Calculated properties

Calculations on Y2RuIrIn (space group Imm2) with r²SCAN yield a Ru–Ir nearest-neighbor distance of 2.45 angstrom, a Ru–In nearest-neighbor distance of 2.76 angstrom and an Y–Ir nearest-neighbor distance of 2.97 angstrom. With r²SCAN, we obtain for Mn2WSi (space group Fm-3m) a Mn–Si nearest-neighbor distance of 2.49 angstrom and a Mn–W nearest-neighbor distance of 2.49 angstrom.